- calcium hydrogen difluoride (Ca(HF2)2) (Fddd, no. 70), hole transport: HSE06+SOC (remark: The holes are so heavy that they may hop rather than move in bands, which the calculation assumes) highest power factor over relaxation time (300 K) 11 ×10¹⁰ W/(m K² s), highest power factor over relaxation time (600 K) 21 ×10¹⁰ W/(m K² s), highest power factor over relaxation time (900 K) 25 ×10¹⁰ W/(m K² s)
- BiB3O6 (Pca21), holes: HSE06+SOC highest power factor over relaxation time (300 K) 19 ×10¹⁰ W/(m K² s), highest power factor over relaxation time (600 K) 35 ×10¹⁰ W/(m K² s), highest power factor over relaxation time (900 K) 43 ×10¹⁰ W/(m K² s)
- Mg2Ir5B2As (P4/mbm, no. 127), conduction electrons: r2SCAN+SOC (remark: The undoped crystal's own electrons and holes change the coefficient by 10 μV/K or more up to 10²¹ per cm³ at 300 K, up to 10²¹ at 600 K and up to 10²¹ at 900 K, and the second set's often at heavier doping and lower temperature too. Those values hang on the overlap, and on giving electrons and holes the same relaxation time. r2SCAN can close a real gap) highest power factor over relaxation time (600 K) 0.63 ×10¹⁰ W/(m K² s), highest power factor over relaxation time (900 K) 0.65 ×10¹⁰ W/(m K² s)
- Sr4Bi2S (strontium bismuth sulfide) (Cmce, no. 64), conduction electrons: HSE06+SOC highest power factor over relaxation time (with a coefficient of at least 100 microvolt per K, 900 K) 11 ×10¹⁰ W/(m K² s)
- Ca3Ta2O8 (calcium tantalum oxide) (C2/c, no. 15), conduction electrons: r2SCAN+SOC (remark: The electrons are so heavy that they may hop rather than move in bands, which the calculation assumes) highest power factor over relaxation time (300 K) 9.3 ×10¹⁰ W/(m K² s), highest power factor over relaxation time (600 K) 11 ×10¹⁰ W/(m K² s), highest power factor over relaxation time (900 K) 11 ×10¹⁰ W/(m K² s)
- BaCl2·H2O (Pnma), electrons: HSE06+SOC highest power factor over relaxation time (with a coefficient of at least 100 microvolt per K, 300 K) 2.7 ×10¹⁰ W/(m K² s), highest power factor over relaxation time (with a coefficient of at least 100 microvolt per K, 600 K) 9.5 ×10¹⁰ W/(m K² s)
- Sn4GeTe4Se (R3m, no. 160), conduction electrons: HSE06+SOC highest power factor over relaxation time (300 K) 13 ×10¹⁰ W/(m K² s), highest power factor over relaxation time (600 K) 47 ×10¹⁰ W/(m K² s), highest power factor over relaxation time (900 K) 99 ×10¹⁰ W/(m K² s)
- Ba3Sb2O (Pbam), electrons: r2SCAN+SOC (remark: The undoped crystal's own electrons and holes change the coefficient by 10 μV/K or more up to 10¹⁸ per cm³ at 600 K and up to 10¹⁹ at 900 K, and the second set's often at heavier doping and lower temperature too. Those values hang on the gap, and on giving electrons and holes the same relaxation time. r2SCAN usually makes a gap too narrow. HSE06 gives these bands a gap of 0.90 eV) highest power factor over relaxation time (900 K) 32 ×10¹⁰ W/(m K² s)
- yttrium oxyorthogermanate (Y2GeO5) (C2/c, no. 15), hole transport: HSE06+SOC highest power factor over relaxation time (600 K) 12 ×10¹⁰ W/(m K² s), highest power factor over relaxation time (900 K) 12 ×10¹⁰ W/(m K² s)
- boron trisulfide (B2S3) (P21/c, no. 14), hole transport: r2SCAN+SOC highest power factor over relaxation time (300 K) 4.4 ×10¹⁰ W/(m K² s), highest power factor over relaxation time (600 K) 7.8 ×10¹⁰ W/(m K² s), highest power factor over relaxation time (900 K) 13 ×10¹⁰ W/(m K² s)
- ZnHfN2 (zinc hafnium nitride) (I41/amd, no. 141), conduction electrons: HSE06+SOC highest power factor over relaxation time (300 K) 4.5 ×10¹⁰ W/(m K² s), highest power factor over relaxation time (600 K) 15 ×10¹⁰ W/(m K² s), highest power factor over relaxation time (900 K) 27 ×10¹⁰ W/(m K² s)
- TiMo2Se4S2 (P3m1, no. 156), hole transport: HSE06+SOC highest power factor over relaxation time (300 K) 3.8 ×10¹⁰ W/(m K² s), highest power factor over relaxation time (600 K) 13 ×10¹⁰ W/(m K² s), highest power factor over relaxation time (900 K) 26 ×10¹⁰ W/(m K² s)